| Compound | System | Method | Remark | Result |
|---|---|---|---|---|
| amorphous Al2O3 with 7.2 OH per nm² | reaction O-H* + GaMe3 → O-GaMe2* + CH4 (GaMe3 = trimethylgallium), 1.11 nm² cell, gas at 10 Pa | transition-state theory on r2SCAN+rVV10 | this method missed its lab check on sticking probabilities; one patch of a glass that a learned potential made; the slab has a lower form | base-10 logarithm of the reverse rate coefficient in s⁻¹ at 250 °C -3.7; lg of the reactive collision probability at the surface at 250 °C 0.0 |
| clean W(110) | reaction [C2H5S]* + MoCl5 → Cl* + [C2H5S]MoCl4 at a full inhibitor layer of ethanethiol (bound by EtSH → C2H5S* + ½ H2; 6.1 per nm²), 1.48 nm² cell, gas at 10 Pa | transition-state theory on optB88-vdW//r2SCAN+rVV10 | not checked against measurements; each molecule is taken to wait as the bound ion; with estimated vibrations | base-10 logarithm of the reverse rate coefficient in s⁻¹ at 400 °C 11.8; lg of the reactive collision probability at the surface at 400 °C -12.1 |
| TiN(100) (clean surface) | reaction MoCl5 → MoCl4* + Cl* at a full inhibitor layer of 1-hexyne (bound by BuCCH → C6H9* + ½ H2; 5.6 per nm²), less one molecule per cell,, 1.78 nm² cell, gas at 10 Pa | transition-state theory on optB88-vdW//r2SCAN+rVV10 | not checked against measurements; from a constrained structure, not a true saddle; other bonds change too; the inhibitors move aside, over an unknown barrier; the top may be a constrained point on the way into the layer; with estimated vibrations | base-10 logarithm of the reverse rate coefficient in s⁻¹ at 400 °C -6.7 |
| clean Mo(110) | reaction MoCl5 → MoCl4* + Cl* at a full inhibitor layer of pivalic acid (bound by tBuCOOH → C5H9O* + O* + ½ H2; 2.6 per nm²), 1.54 nm² cell, gas at 10 Pa | transition-state theory on rev-vdW-DF2//r2SCAN+rVV10 | not checked against measurements; from a constrained structure, not a true saddle; other bonds change too; the inhibitors move aside, over an unknown barrier; the top may be a constrained point on the way into the layer; with estimated vibrations | base-10 logarithm of the reverse rate coefficient in s⁻¹ at 400 °C 5.0 |
| amorphous HfO2 with 6.7 OH per nm² | reaction [C2H5O]* + HfI4 → I* + [C2H5O]HfI3 at a full inhibitor layer of ethanol (bound by EtOH + OH* → C2H5O* + H2O; 5.9 per nm²), less one molecule per cell,, 1.19 nm² cell, gas at 10 Pa | transition-state theory on r2SCAN+rVV10 | not checked against measurements; a lower path may exist; from a constrained structure, not a true saddle; in the adsorbed product the ligand only bridges to the surface; one patch of a glass that a learned potential made; the top may be a constrained point on the way into the layer; with estimated vibrations | base-10 logarithm of the reverse rate coefficient in s⁻¹ at 250 °C -0.4 |
| clean Ru(0001) | reaction Ru(dmpd)2 → C14H21Ru* + H* (by C-H scission; Ru(dmpd)2 = bis(2,4-dimethylpentadienyl)ruthenium) at a full inhibitor layer of bis(dimethylamino)dimethylsilane (bound by SiMe2(NMe2)2 → SiC6H17N2* + ½ H2; 1.9 per nm²), less one molecule per cell,, 1.57 nm² cell, gas at 10 Pa | transition-state theory on rev-vdW-DF2//r2SCAN+rVV10 | not checked against measurements; a higher saddle may lie on the way; a spectator ligand has slipped on or left its metal; an unconfirmed saddle; the inhibitors move aside, over an unknown barrier; with estimated vibrations | base-10 logarithm of the reverse rate coefficient in s⁻¹ at 250 °C 10.4; lg of the reactive collision probability at the surface at 250 °C 0.0 |
| a-Si3N4 with 4.3 F/nm² and 4.3 NH/nm² | reaction N-H* + HfCp(NMe2)3 → N-Hf(C5H5)(NMe2)2* + HNMe2 (HfCp(NMe2)3 = (cyclopentadienyl)tris(dimethylamido)hafnium), 1.16 nm² cell, gas at 10 Pa | transition-state theory on HSE06-D3(BJ)//r2SCAN+rVV10 | r2SCAN+rVV10 missed its lab check on sticking probabilities; crowded by its periodic images; its edge-sharing tetrahedra may be unusually reactive; one patch of a glass that a learned potential made; other bonds change too; the slab has a lower form | base-10 logarithm of the reverse rate coefficient in s⁻¹ at 250 °C 4.1; lg of the reactive collision probability at the surface at 250 °C -5.1 |